When an inhibitor layer of FC6H4NH2 (bound by FC6H4NH2 → C6H5NF* + ½ H2) on clean copper (111) surface (1.48 nm² surface unit cell) is calculated with r2SCAN+rVV10 (remark: this method missed its lab check on layers' densities and losses), the reaction energy per additional molecule on increasing the coverage from 4 to 4.7 nm⁻² is -0.10 eV.
We ran rev-vdW-DF2 on an ordered monolayer of the sulfonic acid C10H5F17O3S (R-SO3H → RSO3* + ½ H2, R = 1H,1H,2H,2H-perfluorodecyl) on bare W(110) substrate (remark: not checked against measurements; a small difference, which magnifies errors) and found that its reaction energy per additional molecule as coverage goes from 2.36 to 2.83 nm⁻² (negative if favourable) is -3.1 eV and its reaction energy per additional molecule as coverage goes from 2.83 to 3.54 nm⁻² (negative if favourable) is -3.1 eV.
We ran rev-vdW-DF2//r2SCAN+rVV10 on an inhibitor layer of iodoethane (bound by EtI + H* → C2H5* + HI) on amorphous Si<sub>3</sub>N<sub>4</sub> film surface with NH<sub>2</sub> and NH site densities of 4.3 and 4.3 nm⁻², respectively (1.16 nm² surface unit cell) (remark: r2SCAN+rVV10 missed its lab check on layers' densities and losses; one patch of a glass that a learned potential made; the full layer is unfavourable at 200 °C and 100 Pa; the slab has a lower form; this layer may not form) and found that its reaction energy per additional molecule on increasing the coverage from 4.3 to 5.2 nm⁻² is 0.46 eV and its reaction energy per additional molecule on increasing the coverage from 5.2 to 6 nm⁻² is 0.77 eV.
We ran ωB97M-V//r2SCAN+rVV10 on an inhibitor layer of 1-octanethiol (bound by OctSH + OH* → C8H17S* + H2O) on non-crystalline Al<sub>2</sub>O<sub>3</sub> with 7.2 surface OH groups per square nanometer (1.11 nm² surface unit cell) (remark: r2SCAN+rVV10 missed its lab check on layers' densities and losses; one patch of a glass that a learned potential made; the full layer is unfavourable at 200 °C and 100 Pa; the slab has a lower form) and found that its reaction energy per additional molecule on increasing the coverage from 3.6 to 4.5 nm⁻² is 0.13 eV and its reaction energy per additional molecule on increasing the coverage from 4.5 to 5.4 nm⁻² is 0.27 eV.
When an inhibitor layer of trimethylamine (bound by NMe3 → C3H8N* + ½ H2) on clean ruthenium (0001) surface (1.57 nm² surface unit cell) is calculated with RPBE//r2SCAN+rVV10 (remark: r2SCAN+rVV10 missed its lab check on layers' densities and losses; its electronic state is in doubt), the reaction energy per additional molecule on increasing the coverage from 3.2 to 3.8 nm⁻² is 2.16 eV.
We ran r2SCAN+rVV10 on rev-vdW-DF2 geometries on an ordered monolayer of the carboxylic acid C5H10O2 (R-COOH → RCOO* + H*, R = butyl, H* on a surface anion) on pristine (001) facet of monoclinic-phase WO<sub>3</sub> (remark: not checked against measurements; a small difference, which magnifies errors; at one density or more, protons moved, so the layer isn't quite the equation's product) and found that its reaction energy per additional molecule as coverage goes from 1.84 to 3.69 nm⁻² (negative if favourable) is -1.5 eV.
When an inhibitor layer of imidazole (bound by imidazole → C3H3N2* + ½ H2) on bare TiN(100) slab (1.78 nm² surface unit cell) is calculated with rev-vdW-DF2//r2SCAN+rVV10 (remark: r2SCAN+rVV10 missed its lab check on layers' densities and losses), the reaction energy per additional molecule on increasing the coverage from 0 to 0.6 nm⁻² is -1.05 eV, the reaction energy per additional molecule on increasing the coverage from 0.6 to 1.1 nm⁻² is -1.08 eV, the reaction energy per additional molecule on increasing the coverage from 1.1 to 1.7 nm⁻² is -1.09 eV, the reaction energy per additional molecule on increasing the coverage from 1.7 to 2.2 nm⁻² is -0.91 eV, the reaction energy per additional molecule on increasing the coverage from 2.2 to 3.4 nm⁻² is -0.71 eV and the reaction energy per additional molecule on increasing the coverage from 3.4 to 3.9 nm⁻² is -0.77 eV.
When an ordered monolayer of the carboxylic acid C5H10O2 (R-COOH → RCOO* + H*, R = butyl, H* on a surface anion) on pristine (001) facet of monoclinic-phase HfO<sub>2</sub> is calculated with rev-vdW-DF2 (remark: not checked against measurements; a small difference, which magnifies errors; at one density or more, includes a rearrangement of the surface), the reaction energy per additional molecule as coverage goes from 2.53 to 3.79 nm⁻² (negative if favourable) is -2.1 eV.
When an inhibitor layer of 1-hexyne (bound by BuCCH → C6H9* + ½ H2) on clean molybdenum (110) surface (1.54 nm² surface unit cell) is calculated with r2SCAN+rVV10 (remark: this method missed its lab check on layers' densities and losses), the reaction energy per additional molecule on increasing the coverage from 3.9 to 4.6 nm⁻² is -2.85 eV, the reaction energy per additional molecule on increasing the coverage from 4.6 to 5.2 nm⁻² is -2.15 eV, the reaction energy per additional molecule on increasing the coverage from 5.2 to 5.9 nm⁻² is -2.22 eV and the reaction energy per additional molecule on increasing the coverage from 5.9 to 6.5 nm⁻² is -0.30 eV.
We ran rev-vdW-DF2//r2SCAN+rVV10 on an inhibitor layer of benzaldehyde (bound by benzaldehyde + H* → C7H7O*) on non-crystalline SiO<sub>2</sub> with 4.1 surface OH groups per square nanometer (1.45 nm² surface unit cell) (remark: r2SCAN+rVV10 missed its lab check on layers' densities and losses; one patch of a glass that a learned potential made; the slab has a lower form; this layer may not form) and found that its reaction energy per additional molecule on increasing the coverage from 0 to 0.7 nm⁻² is -0.82 eV, its reaction energy per additional molecule on increasing the coverage from 0.7 to 1.4 nm⁻² is -0.38 eV, its reaction energy per additional molecule on increasing the coverage from 1.4 to 2.1 nm⁻² is -0.38 eV, its reaction energy per additional molecule on increasing the coverage from 2.1 to 2.8 nm⁻² is -0.46 eV, its reaction energy per additional molecule on increasing the coverage from 2.8 to 3.4 nm⁻² is -0.42 eV and its reaction energy per additional molecule on increasing the coverage from 3.4 to 4.1 nm⁻² is 0.72 eV.
We ran r2SCAN+rVV10 on rev-vdW-DF2 geometries on an ordered monolayer of the thiol C11H24S (R-SH → RS* + H*, R = undecyl, H* on a surface anion) on bare anatase TiO2(101) (remark: not checked against measurements; a small difference, which magnifies errors; at one density or more, protons moved, so the layer isn't quite the equation's product) and found that its reaction energy per additional molecule as coverage goes from 2.58 to 3.45 nm⁻² (negative if favourable) is -1.4 eV and its reaction energy per additional molecule as coverage goes from 3.45 to 5.17 nm⁻² (negative if favourable) is -1.9 eV.